Computed values

ωB97M-V//r2SCAN+rVV10 gives the reaction Hf* + 4 F* + Htfac(g) → Hf vacancy + HfF3(tfac)(g) + HF(g) (tfac = trifluoroacetylacetonate) at a top Hf atom (originally bonded to 6 F; already out on the surface, 6.3 Å from its lattice site) on fluorine-terminated m-HfO₂(-111) with a F surface density of 18.3 nm⁻² (1.31 nm² supercell with the surface rebuilt) (remark: r2SCAN+rVV10 missed its lab check on which materials etch; the surface has many rebuilt forms, and lower ones may exist; the surface is metastable, as it has a lower form) an overall reaction energy per atom removed of 2.32 eV.